First-principles data

Ca2CuB (R3m) was studied in GGA-PBEsol, where its E_form equals 0.0 eV per atom. NbTaW2Si2 (Fmm2) was studied in MACE-MPA-0 (machine-learned potential), where its E_form equals -0.4 eV per atom. Within GGA-PBEsol, Sr3Ca3GeS8 (R-3m) is found to have an E_form of -1.8 eV per atom. Within revTPSS, LiZrRhSn (F-43m) (remark: doubtful: it includes the strain energy of another functional's geometry) is found to have an E_form of -0.8 eV per atom.